First-principles data

Q: What does r²SCAN+rVV10 with HSE06 band edges give for 1L-MgCl$_2$/1L-PdSe$_2$ (remark: this method failed a lab check: barrier for holes)?
A: The valence band offset ΔE$_v$ (positive if lower in MgCl$_2$) is 3.25 eV.

Q: What does r²SCAN+rVV10 with HSE06 band edges give for 1L-Mo$_x$W$_{1-x}$S$_2$ (x = 0.5)/1L-WSeTe (remark: this method failed a lab check: barrier for holes)?
A: The valence band offset ΔE$_v$ (positive if lower in Mo$_{0.5}$W$_{0.5}$S$_2$) is 1.34 eV.

Q: What does r²SCAN+rVV10 with HSE06 band edges give for 1L-MoSSe/1L-WSe$_2$ (remark: this method failed a lab check: barrier for holes)?
A: The valence band offset ΔE$_v$ (positive if lower in MoSSe) is 0.339 eV.

Q: What does r²SCAN+rVV10 with HSE06 band edges give for Mo0.25W0.75Se2 on ZrSe2 (remark: this method failed a lab check: barrier for holes)?
A: The valence band offset ΔE$_v$ (positive if lower in Mo$_{0.25}$W$_{0.75}$Se$_2$) is -0.595 eV.